Within PBEsol, a 2D slab of WS2 (uniaxial Δa/a_0 = +1.5%, with a the shortest lattice vector) is found to have an average DOS within approximately ±0.2 eV of the Fermi level of 0.252 states/eV per atom, a total energy per atom referenced to zero strain of 2.246 meV atom⁻¹ and a 2D uniaxial stress σ (positive in tension) of 1.621 N/m.